crystal, symmetry, method, result
CdI, C2/m, r2SCAN+D4, density 5.08 g/cm^3; energy above the convex hull of competing phases 55 meV per atom
SrSiF6 (strontium silicofluoride), R-3m, "a learned potential, on slabs that it relaxed and DFT didn't", "weighted surface energy ⟨γ⟩ from the Wulff construction (slabs optimised with an ML potential, not with DFT) 0.43 J/m²; area fraction of the dominant facet family in the Wulff shape (MLIP-relaxed slabs, no DFT relaxation) 74 %; flatness of the equilibrium crystal shape from slabs relaxed with a machine-learning potential rather than DFT 1; elongation of the Wulff construction from slabs optimized with a machine learning interatomic potential but not with DFT 1.85; Wulff shape sphericity (MLIP-relaxed slabs, no DFT relaxation) 0.86"
Ba4Pd11Cd2H2, C2/m, r²SCAN, volume 19.8 Å^3/atom
Sr3MgNb2O9 (strontium magnesium niobate), P-3c1, r²SCAN, ΔHf -3.22 eV per atom
InOF, Pbcm, r2SCAN+rVV10, net spin moment 0.00 μB/atom
YNi4Sb2, P42/mnm, "a learned potential, on a structure that the potential relaxed and DFT didn't", "volume after relaxation with a machine-learning interatomic potential instead of DFT 15.98 Å^3/atom; MLIP formation energy (MLIP-relaxed structure, no DFT relaxation) -0.511 eV per atom; machine-learned force field energy above the hull of competing phases (MLFF-optimised geometry, not optimised by DFT) 63 meV per atom"
InGeSbO6, P312, r²SCAN, net spin moment 0.00 μB/atom
KBiO3, Pn-3, r²SCAN, ΔHf -1.28 eV per atom